Computed values

(01-13)-oriented Pt2In3 surface (P-3m1)
functional: r2SCAN meta-GGA
specific surface energy: 0.8 J/m²

(112)-oriented Ta2NbW4Re2 surface (I4/mmm)
functional: r2SCAN meta-GGA
specific surface energy: 3.6 J/m²

(100)-oriented Cu2Si2As2SeS surface (Pm)
functional: r2SCAN meta-GGA
specific surface energy: 0.3 J/m²

(110)-oriented CuAl2PN4 surface (Pmc2_1)
functional: r2SCAN meta-GGA
specific surface energy: 2.0 J/m²

(010)-oriented Cs12Ag5BiCuV5Te20Se4 surface (F222)
functional: r2SCAN+rVV10
specific surface energy: 0.3 J/m²

(10-10)-oriented MgSe surface (P6_3/mmc)
functional: r2SCAN meta-GGA
specific surface energy: 0.6 J/m²

(110)-oriented W35C37 surface (Cm)
functional: r2SCAN meta-GGA
specific surface energy: 3.4 J/m²

(111)-oriented CsScTe4 surface (P4/nbm)
functional: r2SCAN+rVV10
specific surface energy: 0.5 J/m²

(10-1)-oriented Ni13Pd2 surface (P-1)
functional: r2SCAN meta-GGA
specific surface energy: 2.1 J/m²

HfW7 (Im-3m), (321) surface
functional: DFT (PBEsol)
specific surface energy: 3.6 J/m²

(001)-oriented ScZr2V3N3 surface (Pmmn)
functional: r2SCAN meta-GGA
specific surface energy: 1.6 J/m²

(001)-oriented Ag4Ru4O13 surface (P2/c)
functional: r2SCAN meta-GGA
remark: perhaps lowered by a distortion
specific surface energy: 0.9 J/m²

(11-21)-oriented Hf5Te3 surface (P6_3/mcm)
functional: r2SCAN meta-GGA
specific surface energy: 0.2 J/m²

(551)-oriented As4S6 surface (Fd-3m)
functional: r2SCAN+rVV10
specific surface energy: 0.1 J/m²

AlHfTaO6 (Pbcn), (130) surface
functional: r2SCAN meta-GGA
specific surface energy: 1.4 J/m²

(013)-oriented EuSc4O6 surface (Cmcm)
functional: r2SCAN meta-GGA
specific surface energy: 1.1 J/m²

Ti5NbC6 (C2/m), (131) surface
functional: r2SCAN meta-GGA
specific surface energy: 1.7 J/m²

LuAgS2 (P3m1), (10-13) surface
functional: r2SCAN meta-GGA
remark: perhaps lowered by a distortion
specific surface energy: 0.6 J/m²

(010)-oriented ScSeS surface (P-1)
functional: r2SCAN meta-GGA
specific surface energy: 0.3 J/m²

(102)-oriented ZnGa2SnN4 surface (I-42m)
functional: r2SCAN meta-GGA
specific surface energy: 1.9 J/m²

TaNb2O3 (P4/mmm), (102) surface
functional: DFT (PBEsol)
specific surface energy: 2.2 J/m²

(100)-oriented CaPbGeO4 surface (Pnma)
functional: r2SCAN+rVV10
specific surface energy: 0.5 J/m²

(11-20)-oriented 4H-BaGeO3 surface
functional: r2SCAN meta-GGA
specific surface energy: 0.7 J/m²

(01-12)-oriented Li3Ta6W2Ir8Al5Sn3 surface (R3m)
functional: r2SCAN meta-GGA
remark: may be polar
specific surface energy: 2.4 J/m²

(211)-oriented La3Sc5O12 surface (Ia-3d)
functional: r2SCAN meta-GGA
specific surface energy: 1.4 J/m²

(110)-oriented In3(PO4)2 surface (I-43d)
functional: r2SCAN meta-GGA
specific surface energy: 0.8 J/m²

(001)-oriented TaNi5Te2 surface (I4/mmm), spin-paired calculation
functional: r2SCAN+rVV10
specific surface energy: 0.2 J/m²

(213)-oriented ZnBeSnSiN4 surface (I-4)
functional: r2SCAN meta-GGA
remark: may be polar
specific surface energy: 2.3 J/m²

(310)-oriented SnGe7 surface (P-43m)
functional: r2SCAN+rVV10
specific surface energy: 1.2 J/m²

(311)-oriented cubic CdIn2S4 surface
functional: r2SCAN+rVV10
remark: may be polar
specific surface energy: 0.8 J/m²

(110)-oriented Sr2PtO3 surface (Imm2)
functional: r2SCAN+rVV10
remark: may be polar
specific surface energy: 1.2 J/m²

Zr2Ti5Al13 (P4/mmm), (115) surface
functional: r2SCAN meta-GGA
specific surface energy: 1.4 J/m²